Computed values

Task: estimate the PBEsol ΔSCF on r2SCAN+rVV10 geometries result for a Cu atom (in CHCuO2; bonded to 2 O and C, and to 2 O of the surface) of the adsorbed product of the step O-Cu(hfac)* + HCOOH → O-Cu(O2CH)* + Hhfac (earlier: Cu(hfac)2 binds at O-H and loses hfac as Hhfac) on (101) surface of α-cristobalite SiO2 with a single-silanol density of 4.9 nm⁻² (coverage = 0.61/nm2) (remark: not checked against measurements; the product may have lower forms; less sure, as electrons probably drifted into a level that the hole pulls down; about the mean of a spin-split line; less sure for a transition metal in a compound).
Answer: core-level Cu 2p3/2 binding-energy shift (relative to Cu bonded to 2 O and 2 C in gaseous Cu(hfac)(vtms)) 0.04 eV